* chlorinated monoclinic HfO₂(-111), with 2.3 terminal Cl and 6.9 bridging Cl per nm², etch step *HfCl2 + *O + HF(g) + HF(g) → *HfCl2-F + *O-H + HF(g), where F is shared with Hf (HF splitting its H-F bond over HfCl2 and O, with a second HF as the proton's relay), at a site where one Hf atom starts bonded to O at 1.98, O at 2.03, O at 2.06, O at 2.17, O at 2.31, Cl at 2.42, Cl at 2.73 Å, 1.31 nm² cell: transition-state theory on r2SCAN+rVV10 (remark: not checked against measurements; a higher saddle may lie on the way; includes the strain of a crowded layer) log10 of the rate constant of crossing the barrier in s⁻¹ (from the adsorbed state, 25 °C) -8.9, log10 of the rate constant of crossing the barrier in s⁻¹ (from the adsorbed state, 250 °C) -0.7, log10 of the rate constant of crossing the barrier in s⁻¹ (from the adsorbed state, 600 °C) 3.6
* gaseous MoF4(NH2), name: amidotetrafluoromolybdenum: binary-encounter-Bethe (BEB) theory on G0W0 levels//ωB97X-D3(BJ) (remark: not checked against measurements) total electron-impact ionization cross section at 10 eV 0.00355 Å², total electron-impact ionization cross section at 12 eV 0.0787 Å², total electron-impact ionization cross section at 15 eV 0.440 Å², total electron-impact ionization cross section at 20 eV 2.34 Å², total electron-impact ionization cross section at 30 eV 5.89 Å², total electron-impact ionization cross section at 50 eV 9.53 Å²
* the aqueous cleavage of the Si-N bond of SiF3-N(SiH3)2 (a cluster model of silicon nitride) by OH⁻, 4 further explicit waters, etchant at 1 mol/L, associative path: ωB97M-V/C-PCM//B3LYP-D4 (remark: this method missed its lab check; no saddle was found, so a constrained structure stands in for it; in ωB97M-V/SMD it lies below a neighboring minimum, so is no barrier from that side) Gibbs energy of the first transition state relative to the separated reactants (Si-O forms, 25 °C) 37.3 kJ/mol
* gallium(III) phosphide, substitutional mercury on the gallium site (HgGa), M_tot = 1 μ_B at q = 0, M_tot = 0 μ_B at q = -1: DD-r2SCAN (remark: depends on the cell's size) mass-weighted displacement ΔQ between the charge states (0/-1) 1.06 amu^½ Å, largest displacement of an atom between the charge states (0/-1) 0.04 Å
* the reaction MoOF4* → MoF4* + O* on Mo(110) precovered with 14.3 Zn per nm², 1.12 nm² cell: optB88-vdW//rev-vdW-DF2 (remark: the same calculation in rev-vdW-DF2 missed its lab check on clean surfaces' barriers; DFT didn't follow the whole path; it binds differently on the clean surface) energy of the transition state less that on the clean surface, both relative to the gas 3.83 eV
* alpha-cristobalite SiO₂ (101) surface carrying 4.9 × 10¹⁴ single silanols/cm², band of the symmetric C-H stretch of CH3 bonded to In (2 modes per cell) at the reacting site after the step Hf-O-H* + InMe3 → Hf-O-InMe2* + CH4 (earlier: HfCl4 binds at O-H and loses Cl as HCl, then H2O replaces the grafted group's Cl with OH, releasing HCl (three times)), cell area 1.6 nm²: GGA-PBEsol (remark: not checked against measurements; noisy force constants; the product may have lower forms) infrared intensity (per cell, field normal to the surface) 4.1 km/mol
* reaction Rh(EtCp)(cod)* → Rh(EtCp)* + cod* on Rh(111) precovered with 5.7 NH per nm², 1.57 nm² cell, cod: 1,5-cyclooctadiene: harmonic transition-state theory on rev-vdW-DF2 (remark: this method missed its lab check on clean surfaces' barriers; the barrier may be too high, as the path starts above the reactants' lowest state; DFT didn't follow the whole path; may be too fast, as any rise to the separated fragments isn't counted) log10 of the forward rate constant in s⁻¹ (200 °C) -14.5, log10 of the forward rate constant in s⁻¹ (300 °C) -9.6, log10 of the forward rate constant in s⁻¹ (400 °C) -6.2, log10 of the reaction probability per collision from the gas (300 °C, if the layer doesn't block it) -19.6
* rock salt AlN with Be on 12.5% of the cation sites and Zr on 12.5% of the cation sites, stress-free, one quasi-random Al36Be6Zr6N48 cell: r2SCAN+rVV10 mean Bader charge of Al 2.54 e, mean Bader charge of Zr 2.38 e, mean Bader charge of Be 1.74 e, mean Bader charge of N -2.42 e